## gaseous Rh(CO)(PMe3)⁻, singlet, anion of: carbonyl(trimethylphosphine)rhodium
ωB97X-D3(BJ) results
charge on the Rh atom from Hirshfeld population analysis (HPA): -0.29 e
total Hirshfeld charge of the carbon monoxide ligand: -0.47 e
Hirshfeld charge on the trimethylphosphine ligand: -0.24 e

## gaseous Rh(CO)2(NO)⁺, doublet, cation of: dicarbonyl(nitrosyl)rhodium
ωB97X-D3(BJ) results
charge on the Rh atom from Hirshfeld population analysis (HPA): 0.44 e
algebraically smallest Hirshfeld charge of an individual carbon monoxide ligand: 0.14 e
highest Hirshfeld charge on any carbonyl ligand: 0.19 e
Hirshfeld charge on the nitrosyl ligand: 0.23 e
net Hirshfeld spin population at the Rh site: 0.15
lowest integrated Hirshfeld spin density on a single carbonyl ligand: 0.02

## gaseous Rh(acac)(CO)⁻, doublet, anion of: (acetylacetonato)(carbonyl)rhodium
ωB97X-D3(BJ) results
charge on the Rh atom from Hirshfeld population analysis (HPA): -0.02 e
Hirshfeld charge of the acetylacetonate ligand: -0.60 e
total Hirshfeld charge of the carbon monoxide ligand: -0.38 e
net Hirshfeld spin population at the Rh site: 0.91
Hirshfeld spin population on the acetylacetonato ligand: 0.06
Hirshfeld spin population of the CO ligand: 0.02

## gaseous RhMeCl2⁻, doublet, anion of: dichloro(methyl)rhodium
ωB97X-D3(BJ) results
charge on the Rh atom from Hirshfeld population analysis (HPA): 0.14 e
sum of Hirshfeld atomic charges over the CH3 ligand: -0.24 e
partial charge per Cl atom (Hirshfeld): -0.45 e
net Hirshfeld spin population at the Rh site: 0.92
sum of Hirshfeld atomic spin populations over the methyl ligand: -0.04
spin population (Hirshfeld) of each chlorine atom: 0.06

## gaseous RhH2Cl⁻, doublet, anion of: chlorodihydridorhodium
ωB97X-D3(BJ) results
charge on the Rh atom from Hirshfeld population analysis (HPA): -0.10 e
partial charge per H atom (Hirshfeld): -0.17 e
charge on the Cl atom from Hirshfeld population analysis (HPA): -0.57 e
net Hirshfeld spin population at the Rh site: 1.00
spin population (Hirshfeld) of each hydrogen atom: 0.00
net Hirshfeld spin population at the Cl site: 0.01

## gaseous Rh(allyl)⁺, doublet, cation of: (allyl)rhodium
ωB97X-D3(BJ) results
charge on the Rh atom from Hirshfeld population analysis (HPA): 0.68 e
q_Hirshfeld(allyl): 0.32 e
net Hirshfeld spin population at the Rh site: 1.01
Hirshfeld spin population on the allyl ligand: -0.01

## gaseous RhFCl2⁻, quartet, anion of: dichlorofluororhodium
ωB97X-D3(BJ) results
remark: a ground state's spin is unsure
charge on the Rh atom from Hirshfeld population analysis (HPA): 0.39 e
charge on the F atom from Hirshfeld population analysis (HPA): -0.45 e
partial charge per Cl atom (Hirshfeld): -0.47 e
net Hirshfeld spin population at the Rh site: 2.45
net Hirshfeld spin population at the F site: 0.18
spin population (Hirshfeld) of each chlorine atom: 0.18

## gaseous Rh(CO)(PMe3)⁺, singlet, cation of: carbonyl(trimethylphosphine)rhodium
ωB97X-D3(BJ) results
charge on the Rh atom from Hirshfeld population analysis (HPA): 0.34 e
total Hirshfeld charge of the carbon monoxide ligand: 0.06 e
Hirshfeld charge on the trimethylphosphine ligand: 0.60 e

## gaseous RhCp⁻, quartet, anion of: (cyclopentadienyl)rhodium
ωB97X-D3(BJ) results
charge on the Rh atom from Hirshfeld population analysis (HPA): -0.37 e
Hirshfeld charge on the Cp ligand: -0.63 e
net Hirshfeld spin population at the Rh site: 2.59
sum of Hirshfeld atomic spin populations over the Cp ligand: 0.41

## gaseous RhBr2⁺, triplet, cation of: rhodium dibromide
ωB97X-D3(BJ) results
remark: a ground state's spin is unsure
charge on the Rh atom from Hirshfeld population analysis (HPA): 0.67 e
partial charge per Br atom (Hirshfeld): 0.17 e
net Hirshfeld spin population at the Rh site: 1.38
spin population (Hirshfeld) of each bromine atom: 0.31

## gaseous RhCl(PF3)2⁺, doublet, cation of: chlorobis(trifluorophosphine)rhodium
ωB97X-D3(BJ) results
charge on the Rh atom from Hirshfeld population analysis (HPA): 0.47 e
charge on the Cl atom from Hirshfeld population analysis (HPA): -0.15 e
least positive Hirshfeld charge on one trifluorophosphine ligand: 0.29 e
most positive Hirshfeld charge on one trifluorophosphine ligand: 0.39 e
net Hirshfeld spin population at the Rh site: 0.97
net Hirshfeld spin population at the Cl site: 0.00

## gaseous RhMeCl2⁺, doublet, cation of: dichloro(methyl)rhodium
ωB97X-D3(BJ) results
remark: a ground state's spin is unsure
charge on the Rh atom from Hirshfeld population analysis (HPA): 0.71 e
sum of Hirshfeld atomic charges over the CH3 ligand: 0.19 e
algebraically smallest Hirshfeld charge of an individual chlorine atom: 0.03 e
highest Hirshfeld charge on any Cl atom: 0.08 e
net Hirshfeld spin population at the Rh site: 0.70
sum of Hirshfeld atomic spin populations over the methyl ligand: -0.02

## gaseous Rh(MeCp)(CO)2⁻, doublet, anion of: dicarbonyl(methylcyclopentadienyl)rhodium
ωB97X-D3(BJ) results
charge on the Rh atom from Hirshfeld population analysis (HPA): 0.16 e
Hirshfeld charge q(MeCp): -0.58 e
algebraically smallest Hirshfeld charge of an individual carbon monoxide ligand: -0.30 e
highest Hirshfeld charge on any carbonyl ligand: -0.29 e
net Hirshfeld spin population at the Rh site: 0.45
spin population on the MeCp fragment from Hirshfeld analysis: 0.22

## gaseous RhCl(CO)⁻, doublet, anion of: carbonylchlororhodium
ωB97X-D3(BJ) results
charge on the Rh atom from Hirshfeld population analysis (HPA): -0.10 e
charge on the Cl atom from Hirshfeld population analysis (HPA): -0.54 e
total Hirshfeld charge of the carbon monoxide ligand: -0.36 e
net Hirshfeld spin population at the Rh site: 1.06
net Hirshfeld spin population at the Cl site: 0.01
Hirshfeld spin population of the CO ligand: -0.06

## gaseous Rh(acac)(cod), name: (acetylacetonato)(1,5-cyclooctadiene)rhodium
ωB97X-D3(BJ) results
charge on the Rh atom from Hirshfeld population analysis (HPA): 0.34 e
Hirshfeld charge of the acetylacetonate ligand: -0.26 e
Hirshfeld charge on the 1,5-cyclooctadiene ligand: -0.09 e

## gaseous RhF3, name: rhodium trifluoride
ωB97X-D3(BJ) results
charge on the Rh atom from Hirshfeld population analysis (HPA): 0.75 e
partial charge per F atom (Hirshfeld): -0.25 e
net Hirshfeld spin population at the Rh site: 1.50
lowest Hirshfeld spin population (Nα − Nβ) on one F atom: 0.09
max. Hirshfeld spin on any one F atom: 0.20

## gaseous RhCp(NCMe)⁻, doublet, anion of: (acetonitrile)(cyclopentadienyl)rhodium
ωB97X-D3(BJ) results
charge on the Rh atom from Hirshfeld population analysis (HPA): 0.12 e
Hirshfeld charge on the Cp ligand: -0.60 e
Hirshfeld charge on the acetonitrile ligand: -0.52 e
net Hirshfeld spin population at the Rh site: 1.31
sum of Hirshfeld atomic spin populations over the Cp ligand: 0.24
Hirshfeld spin population on the acetonitrile ligand: -0.55

## gaseous RhMe(CO)3, name: tricarbonyl(methyl)rhodium
ωB97X-D3(BJ) results
charge on the Rh atom from Hirshfeld population analysis (HPA): 0.18 e
sum of Hirshfeld atomic charges over the CH3 ligand: -0.20 e
algebraically smallest Hirshfeld charge of an individual carbon monoxide ligand: -0.04 e
highest Hirshfeld charge on any carbonyl ligand: 0.03 e

## gaseous Rh(hfac)(CO)2⁺, doublet, cation of: dicarbonyl(hexafluoroacetylacetonato)rhodium
ωB97X-D3(BJ) results
charge on the Rh atom from Hirshfeld population analysis (HPA): 0.62 e
Hirshfeld charge on the hexafluoroacetylacetonato ligand: -0.05 e
Hirshfeld charge on each CO ligand: 0.22 e
net Hirshfeld spin population at the Rh site: 0.97
Hirshfeld spin population on the hexafluoroacetylacetonato ligand: 0.02
Hirshfeld spin population on each CO ligand: 0.00

## gaseous RhCl(CO)3⁻, doublet, anion of: tricarbonylchlororhodium
ωB97X-D3(BJ) results
charge on the Rh atom from Hirshfeld population analysis (HPA): 0.09 e
charge on the Cl atom from Hirshfeld population analysis (HPA): -0.51 e
algebraically smallest Hirshfeld charge of an individual carbon monoxide ligand: -0.22 e
highest Hirshfeld charge on any carbonyl ligand: -0.18 e
net Hirshfeld spin population at the Rh site: 0.44
net Hirshfeld spin population at the Cl site: 0.08

## gaseous Rh(NO)⁺, doublet, cation of: nitrosylrhodium
ωB97X-D3(BJ) results
charge on the Rh atom from Hirshfeld population analysis (HPA): 0.70 e
Hirshfeld charge on the nitrosyl ligand: 0.30 e
net Hirshfeld spin population at the Rh site: 1.09
Hirshfeld spin population on the nitrosyl ligand: -0.09

## gaseous Rh(acac)3⁻, doublet, anion of: tris(acetylacetonato)rhodium
ωB97X-D3(BJ) results
charge on the Rh atom from Hirshfeld population analysis (HPA): 0.48 e
least positive Hirshfeld charge on one acetylacetonato ligand: -0.53 e
most positive Hirshfeld charge on one acetylacetonato ligand: -0.41 e
net Hirshfeld spin population at the Rh site: 0.84
lowest Hirshfeld spin population on one acetylacetonato ligand: 0.01
highest Hirshfeld spin population on one acetylacetonato ligand: 0.07

## gaseous RhMe(CO)2⁻, doublet, anion of: dicarbonyl(methyl)rhodium
ωB97X-D3(BJ) results
charge on the Rh atom from Hirshfeld population analysis (HPA): 0.01 e
sum of Hirshfeld atomic charges over the CH3 ligand: -0.43 e
algebraically smallest Hirshfeld charge of an individual carbon monoxide ligand: -0.33 e
highest Hirshfeld charge on any carbonyl ligand: -0.25 e
net Hirshfeld spin population at the Rh site: 0.62
sum of Hirshfeld atomic spin populations over the methyl ligand: 0.09

## gaseous Rh(Me-amd)⁻, quartet, anion of: (N,N'-dimethylacetamidinato)rhodium
ωB97X-D3(BJ) results
remark: a ground state's spin is unsure
charge on the Rh atom from Hirshfeld population analysis (HPA): -0.42 e
Hirshfeld charge on the N,N'-dimethylacetamidinato ligand: -0.58 e
net Hirshfeld spin population at the Rh site: 2.82
Hirshfeld spin population on the N,N'-dimethylacetamidinato ligand: 0.18

## gaseous RhCp(C2H4)2⁻, doublet, anion of: (cyclopentadienyl)bis(ethylene)rhodium
ωB97X-D3(BJ) results
remark: the ion is at best metastable
charge on the Rh atom from Hirshfeld population analysis (HPA): 0.32 e
Hirshfeld charge on the Cp ligand: -0.58 e
Hirshfeld charge on each ethylene ligand: -0.36 e
net Hirshfeld spin population at the Rh site: 0.66
sum of Hirshfeld atomic spin populations over the Cp ligand: 0.18
Hirshfeld spin population on each ethylene ligand: 0.08

## gaseous RhF5⁺, quartet, cation of: rhodium pentafluoride
ωB97X-D3(BJ) results
charge on the Rh atom from Hirshfeld population analysis (HPA): 1.22 e
algebraically smallest Hirshfeld charge of an individual fluorine atom: -0.06 e
highest Hirshfeld charge on any F atom: 0.00 e
net Hirshfeld spin population at the Rh site: 1.60
lowest Hirshfeld spin population (Nα − Nβ) on one F atom: 0.14
max. Hirshfeld spin on any one F atom: 0.32

## gaseous Rh(OMe)2⁻, triplet, rearranged, anion of: dimethoxorhodium
ωB97X-D3(BJ) results
charge on the Rh atom from Hirshfeld population analysis (HPA): 0.03 e
net Hirshfeld spin population at the Rh site: 1.72

## gaseous RhOBr⁺, quartet, cation of: bromooxorhodium
ωB97X-D3(BJ) results
remark: a ground state's spin is unsure
charge on the Rh atom from Hirshfeld population analysis (HPA): 0.82 e
charge on the O atom from Hirshfeld population analysis (HPA): -0.07 e
charge on the Br atom from Hirshfeld population analysis (HPA): 0.24 e
net Hirshfeld spin population at the Rh site: 1.45
net Hirshfeld spin population at the O site: 0.95
net Hirshfeld spin population at the Br site: 0.60

## gaseous RhMe(CO)⁺, doublet, cation of: carbonyl(methyl)rhodium
ωB97X-D3(BJ) results
charge on the Rh atom from Hirshfeld population analysis (HPA): 0.71 e
sum of Hirshfeld atomic charges over the CH3 ligand: 0.11 e
total Hirshfeld charge of the carbon monoxide ligand: 0.18 e
net Hirshfeld spin population at the Rh site: 0.99
sum of Hirshfeld atomic spin populations over the methyl ligand: -0.02
Hirshfeld spin population of the CO ligand: 0.03

## gaseous Rh(hfac)(C2H4)2⁻, doublet, anion of: bis(ethylene)(hexafluoroacetylacetonato)rhodium
ωB97X-D3(BJ) results
charge on the Rh atom from Hirshfeld population analysis (HPA): 0.43 e
Hirshfeld charge on the hexafluoroacetylacetonato ligand: -1.08 e
Hirshfeld charge on each ethylene ligand: -0.17 e
net Hirshfeld spin population at the Rh site: 0.01
Hirshfeld spin population on the hexafluoroacetylacetonato ligand: 0.98
Hirshfeld spin population on each ethylene ligand: 0.00

## gaseous RhCl, name: rhodium monochloride
ωB97X-D3(BJ) results
charge on the Rh atom from Hirshfeld population analysis (HPA): 0.39 e
charge on the Cl atom from Hirshfeld population analysis (HPA): -0.39 e
net Hirshfeld spin population at the Rh site: 1.94
net Hirshfeld spin population at the Cl site: 0.06

## gaseous RhCl(NH2)⁻, triplet, anion of: amidochlororhodium
ωB97X-D3(BJ) results
charge on the Rh atom from Hirshfeld population analysis (HPA): -0.05 e
charge on the Cl atom from Hirshfeld population analysis (HPA): -0.55 e
Hirshfeld charge of the amido ligand: -0.40 e
net Hirshfeld spin population at the Rh site: 1.79
net Hirshfeld spin population at the Cl site: 0.06
Hirshfeld-integrated spin density on the amide (NH2) ligand: 0.15